First-principles data

Within DFT-r2SCAN, Sb substituting for Si at the coincidence interface of tetragonal WSi2(110) with N-terminated TiN(111) (most stable site, one solute atom per 0.71 nm², matched at 4:9 surface cells, rotated by 0.2°, TiN strained by 1.2% and 0.4%) (remark: an idealized interface, with no sites tried inside the TiN) is found to have a shortest Sb–Si interatomic distance involving the solute of 2.79 Å, a shortest Sb–W interatomic distance involving the solute of 2.79 Å, a shortest Sb–N interatomic distance involving the solute of 2.92 Å, a shortest Sb–Ti interatomic distance involving the solute of 3.56 Å, a q_Bader of the Sb solute of 0.25 e and a Voronoi volume of the Sb solute of 19.6 Å^3.